- Ru2NiCu5 in P3m1: DFT-PBEsol formation energy 0.16 eV/atom
- AsMnNa in P4/nmm, #129: MACE-MPA-0 (machine-learned potential) (remark: not the ground state; doubtful: it includes the strain energy of another functional's geometry) formation energy -0.32 eV/atom
- In2Ga2STe5 in Cm: DFT (r2SCAN) formation energy -0.45 eV/atom
- CeNiRhSbSn in P4/nmm, #129: DFT-PBEsol formation energy -0.70 eV/atom
- Fe5Ga in P4/mmm: r2SCAN+rVV10 formation energy -0.05 eV/atom
- B₃In₂N₃P₂ in R3m, #160: MS0 (remark: doubtful: it includes the strain energy of another functional's geometry) formation energy 0.14 eV/atom
- Co₃HgZn₂Zr₃ in Amm2, #38, Pm ordering, 50% unlike pairs: DFT (r2SCAN) formation energy -0.23 eV/atom
- Fe₂PtTi₃ in P4/mmm, #123: OFR2 formation energy -0.55 eV/atom
- Be₃Cd₂Se₅ in I4̄m2, #119: DFT (r2SCAN) formation energy -0.79 eV/atom
- CdCu₂GeS₃Se in P1, #1, P1 ordering, 50% unlike pairs: MACE-MPA-0 (machine-learned potential) formation energy -0.38 eV/atom
- Hf₃PtSb₂Zr₃ in P6̄2m, #189: TPSS (remark: doubtful: it includes the strain energy of another functional's geometry) formation energy -0.75 eV/atom
- OsPd₄Sc₅ in P4/mmm, #123: DFT (r2SCAN) formation energy -0.87 eV/atom